Calculated properties

At the r2SCAN meta-GGA level, the (001) surface of KBa₃Ti₂Nb₂O₁₂ (P-4m2, #115) shows a surface energy per unit area of 1.02 J m-2.
According to DFT (PBEsol), the (010) surface of beryllium aluminum chromium selenide (BeAlCrSe₄) (Imma, #74) has a surface energy per unit area of 0.75 J m-2.
According to r2SCAN+rVV10, the (010) surface of thallium vanadium oxide (TlV₃O₉) (Cc, #9) has a surface energy per unit area of 0.80 J m-2.
At the r2SCAN+rVV10 level, the (001) surface of Al₉Sb₅Te₆ (Pmm2, #25) (remark: may be polar) shows a surface energy per unit area of 0.46 J m-2.